rev-vdW-DF2 predicts that the reaction Ti(N(CH3)2)(NH3)(Cp)* → Ti(N(CH3)2)(Cp)* + NH3* on N/Ti-terminated TiN(100) (remark: this method puts whole depositions too far uphill) has a reaction energy with each species adsorbed separately of -0.41 eV. DFT (r2SCAN) predicts that Sc on Hf's site next to interstitial Cu in monoclinic HfO2 [P21/c] (in its lowest form at each charge) (remark: not checked against measurements) has a relaxation volume in charge state +2 with the Fermi level at the valence band maximum of 6.0 Å³, an Ω_rel for q = +2 with E_F at the conduction-band minimum of 7.8 Å³, a strain derivative of the defect formation energy, dE_f/dε, for biaxial tension in the (001) plane, q = +2, E_F at the VBM of -117 meV/% and a slope of defect formation energy vs. tensile strain, uniaxial stress along [100], charge +2, Fermi level at the valence band edge of -51 meV/%. BEEF-vdW on rev-vdW-DF2 geometries predicts that an ordered monolayer of the thiol C8H18S (R-SH → RS* + ½ H2, R = octyl) on bare Nb(110) surface (remark: this kind of calculation missed its lab check) has a SAM packing density with the lowest energy per adsorbate (3.72 vs 4.34 vs 5.21) of 3.72 molecules/nm². harmonic transition-state theory on optB88-vdW//rev-vdW-DF2 predicts that the reaction Mo(CH2CHCH2)Cp(CO)2* + O* → Mo(CH2CHCH2)Cp(CO)* + CO2* on Mo(110) precovered with 9.1 O per nm² (simulation cell of 1.75 nm² in the surface plane) (remark: the same calculation in rev-vdW-DF2 missed its lab check on clean surfaces' barriers; the barrier may be too high, as the path starts above the reactants' lowest state; a lower path, on which other bonds change too, may exist; no saddle, and the path may rise further; may be too fast, as any rise to the separated fragments isn't counted) has a log10 of the forward rate coefficient in s⁻¹ per surface site at 200 °C, for unit coverages of the reactants of -4.9, a log10 of the forward rate coefficient in s⁻¹ per surface site at 300 °C, for unit coverages of the reactants of -1.7 and a log10 of the forward rate coefficient in s⁻¹ per surface site at 400 °C, for unit coverages of the reactants of 0.6. DFT (r2SCAN) gives an O atom (bonded to 4 Zn; 2.92 Å from the defect) at an O vacancy holding one H (charge -1; as H on metal; the missing O was bonded to 4 Zn; nearest metals Zn at 1.7 Å, Zn at 1.8 Å, Zn at 1.9 Å, Zn at 2.1 Å and Zn at 3.2 Å) in amorphous In-Zn-O with In:Zn = 1:5 (remark: not checked against measurements; a learned potential made the glass; it may ionize in a larger cell; metals trap two of the electrons, and in HSE06 such forms are almost never as stable as charge +1; without the cell's charged background, about 0.2 eV higher per unit of positive charge; with the core hole its sign may differ) an initial-state O 1s core-level binding energy shift relative to the O average in the defect-free film of 0.12 eV and an O 1s binding energy shift in the initial-state approximation, relative to the same atom without the defect of -0.04 eV. rev-vdW-DF2 gives the band of the O-H stretch of hydrogen-bonded OH bonded to two Al and Zn (the lower in wavenumber of 2 such; one mode per cell) at the reacting site after the step O-SiMe3* + ZnEt2 → O-ZnEt* + SiMe3Et (earlier: SiMe3(NMe2) binds at O-H and loses NMe2 as HNMe2) on (0001)-oriented α-Al2O3 with a hydroxylated surface (15.3 bridging OH sites/nm²) (lateral cell size 1.4 nm²) (remark: the product may have lower forms) a mean length of the bonds involved in the stretch of 0.989 Å. LAK ΔSCF on r2SCAN geometries predicts that a Ga atom (with a share of the trapped electrons; neighbours O at 1.90, 1.95 and 1.96 Å; nearest metal Ga at 2.57 Å; 1.74 Å from the defect) at an O vacancy holding one H (charge -1; as H on metal; the missing O was bonded to 3 Ga; nearest metals Ga at 1.6 Å, Ga at 1.7 Å, Ga at 2.2 Å, Ga at 3.2 Å and Ga at 3.3 Å) in amorphous Ga-Zn-O with Ga:Zn = 5:1 (remark: not checked against measurements; a learned potential made the glass; metals trap two of the electrons; without the cell's charged background, about 0.2 eV higher per unit of positive charge) has a Ga 2p chemical shift in binding energy, referenced to the average of all Ga sites in the defect-free film of -0.42 eV. DFT (PBEsol) gives aluminum-doped wurtzite Zn0.67Mg0.33O (12.5% of the cation sites) with 6.25% compensating cation vacancies (unstressed, one Zn23Mg16Al6O48 SQS, uniform polarity inversion across the flat-layer hexagonal state) a spontaneous polarization P_s (half the switched charge along c) of 80.4 μC cm⁻². DFT (PBEsol) predicts that adsorbed atomic H on the (111) surface of Co [Fm-3m] (unreconstructed, with the B step (close-packed, with a triangular microfacet), on the vicinal (332) surface with terraces 11.3 Å wide, one H per 7.3 Å of step, with H at the step, bonded to 2 Co of the step's edge and 1 Co of the step's foot) has a H site moment, m(H) of 0.0 μ_B. r2SCAN on r2SCAN+rVV10 geometries predicts that intact adsorbed iPrOH on pristine MgO(100) (at a coverage of 0.71/nm²) has a vacuum-level shift upon adsorption (vs. the adsorbate-free surface) of -0.13 eV. r2SCAN+rVV10//rev-vdW-DF2 gives the reaction SiHCl3* → SiHCl2* + Cl* on Si-terminated NbSi2(10-12) precovered with 5.2 I per nm² (1.53 nm² cell) (remark: the same calculation in rev-vdW-DF2 missed its lab check on clean surfaces' barriers) a reverse reaction barrier with respect to separately adsorbed products of 2.19 eV and an E_TS relative to the gas-phase reactant of 1.16 eV. HSE06 ΔSCF on r2SCAN geometries gives the H_i-Zr_Y complex in cubic yttrium sesquioxide [Ia-3] (charge 0, on the Y site with 6 O at 2.28 Å, atom: O with 1 Zr at 2.15 Å and 3 Y at 2.30 to 2.39 Å, 2.1 Å from the defect) (remark: such values missed their lab check) an O 1s core-electron binding energy shift (ΔCEBE) relative to the pristine lattice of 0.34 eV. rev-vdW-DF2 predicts that a parallel bilayer of CdI2-type ZnBr2 on GaSe in AbbA CaB stacking (sites lettered from the bottom, anions in capitals, strained to a common lattice) (remark: not checked against measurements; sensitive to the choice of valence shells) has a total-energy difference E_tot − E_tot(AbbA BcA) of 1.14 meV per unit cell and an interlayer distance between facing atomic planes of 3.245 Å. r2SCAN+rVV10 predicts that an MFM capacitor at 0 V (ferroelectric: Pca21 Hf0.5Zr0.5O2 (111), both electrodes: Ir (111)) (6 cation planes thick, ordered alloy, fcc Ir strained to fit the film, abrupt single-domain model, polarization counted from cubic fluorite, with 1/2 N added for each outermost cation at its top interface, polarized toward the top interface, at the interface that the polarization points toward) (remark: not checked against measurements) has an areal density of contacts between hafnium in the film and iridium in the electrode of 13.3 per nm², a shortest distance from a film hafnium atom to an electrode iridium atom of 2.86 Å, an average length of interfacial contacts between Hf atoms of the film and Ir atoms of the electrode of 3.40 Å, an areal density of contacts between zirconium in the film and iridium in the electrode of 13.3 per nm², a shortest distance from a film zirconium atom to an electrode iridium atom of 3.05 Å and an average length of interfacial contacts between Zr atoms of the film and Ir atoms of the electrode of 3.39 Å. PBEsol on r2SCAN geometries predicts that one impact of a neutral 50 eV Ar atom on Si(100)-(2×1), with one Cl on each dimer atom (incident at 30° from the normal, on a line that passes 1.19 Å from Cl 1.9 Å above the top and 1.03 Å from Si 1.2 Å below the top, slab at 0 K, at the moment of the greatest force on the projectile) (remark: not checked against measurements; one trajectory, not a mean) has a potential energy change ΔE_pot from the resting slab and far-off projectile of 11.63 eV. ωB97X-D3(BJ) (ωB97X-V for some structures) gives the initial complex formed between ReCl5 and N2H4 in the gas phase before protolytic cleavage to Re(NH2NH)Cl4 and HCl (on the triplet surface) a S − ΣS(free reactants) at 298 K, 1 bar of -151.2 J/(mol K).